First-principles data

Within PBEsol, MnAl (Pm-3m) is found to have a density of states N(E) averaged over approximately EF ± 0.4 eV of 0.981 states/eV per atom, a spin polarization near EF of -76.35 % and a maximum local spin moment of 1.838 μB. Experiment gives MnAl (τ, P4/mmm) an ordered moment of 1.94 μB (for Mn).

Within PBEsol, C substituting for N (site 1 of 4) in Ta3Nb5N8 (P-6m2) (12.5% C) is found to have a density of states N(E) averaged over approximately EF ± 0.4 eV of 0.241 states/eV per atom.